## rhombohedral B1 Te1 Zr2 (R-3m)
LDA (VWN) results
density of states within about 0.2 eV of the Fermi energy: 0.469 states/eV per atom
mean carrier speed at the Fermi energy: 4.645 10⁵ m/s

## trigonal Ni1 Pt1 Si1 (P3m1), +3.6% uniaxial strain along [1-100]
vdW-DF-C09 results
remark: doubtful: it relaxed to a cell whose proportions differ from the given one's by over 8%
density of states within about 0.2 eV of the Fermi energy: 0.490 states/eV per atom
strain energy E_s: 5.802 meV atom⁻¹
σ_uniaxial (tensile > 0): 3.262 GPa

## orthorhombic Ge1 In5 (Cmmm)
BEEF-vdW results
density of states within about 0.2 eV of the Fermi energy: 0.503 states/eV per atom

## monoclinic Ag2 Cu3 Ir1 (P2/m)
DFT-PBEsol results
density of states within about 0.2 eV of the Fermi energy: 0.599 states/eV per atom